Computed values

| formula | symmetry | system | functional | shortest Mn–P bond length, q = +1 [angstrom] | displacement of Mn from the lattice site in charge state +1 [angstrom] | shortest Mn–P bond length, q = 0 [angstrom] | displacement of Mn from the lattice site in charge state 0 [angstrom] | shortest Mn–P bond length, q = -1 [angstrom] | displacement of Mn from the lattice site in charge state -1 [angstrom] |
|---|---|---|---|---|---|---|---|---|---|
| InAl3P4 | P-43m, #215 | manganese-on-aluminum substitution, chemically ordered alloy | DD-RSH-CAM | 2.48 | 0.00 | 2.49 | 0.01 | 2.49 | 0.00 |